Simulation summary

the reaction SiH3N(CH3)2* → SiH2N(CH3)2* + H* on Co/Si-terminated CoSi(100) precovered with 3.2 Me-amd per nm², 1.56 nm² cell, Me-amd: N,N'-dimethylacetamidinate / rev-vdW-DF2 (remark: the layer has a lower arrangement that the search missed) / Si-H separation at the saddle point for the dissociating bond 2.50 Å / magnitude of the TS imaginary frequency with the slab atoms held fixed 463 cm^-1 / total net Bader charge of the adsorbed species in the TS geometry -0.27 e / zero-point energy correction to the forward activation energy -0.07 eV
surface reaction SiH<sub>3</sub>Cl(ads) → SiH<sub>2</sub>Cl(ads) + H(ads) on Ni/Si-terminated NiSi(111) initially covered with CH<sub>2</sub>CHCH<sub>2</sub> at 1.7 per nm², slab cell with a surface area of 1.16 nm² / rev-vdW-DF2 (remark: the barrier may be too low, as DFT didn't follow the whole path) / Si-H separation at the saddle point for the dissociating bond 2.04 Å / magnitude of the TS imaginary frequency with the slab atoms held fixed 212 cm^-1 / total net Bader charge of the adsorbed species in the TS geometry -0.15 e / zero-point energy correction to the forward activation energy -0.03 eV
SiHCl<sub>3</sub>* → SiCl<sub>3</sub>* + H* on the Si-terminated CoSi<sub>2</sub>(111) surface with 1.8 PF<sub>3</sub>/nm² preadsorbed, slab cell with a surface area of 1.12 nm² / rev-vdW-DF2 (remark: DFT didn't follow the whole path) / Si-H separation at the saddle point for the dissociating bond 1.57 Å / magnitude of the TS imaginary frequency with the slab atoms held fixed 97 cm^-1 / total net Bader charge of the adsorbed species in the TS geometry -0.03 e / zero-point energy correction to the forward activation energy -0.06 eV
reaction Si<sub>2</sub>H<sub>6</sub>* + F* → SiH<sub>3</sub>SiH<sub>2</sub>* + HF* on Mo(321) precovered with 10.8 F per nm², slab cell with a surface area of 1.11 nm² / rev-vdW-DF2 (remark: the barrier may be far too high, as the path may not begin at the reactant's lowest pose) / Si-H separation at the saddle point for the dissociating bond 1.90 Å / H···F distance in the TS geometry (bond making) 1.15 Å / magnitude of the TS imaginary frequency with the slab atoms held fixed 724 cm^-1 / total net Bader charge of the adsorbed species in the TS geometry -0.34 e / zero-point energy correction to the forward activation energy -0.10 eV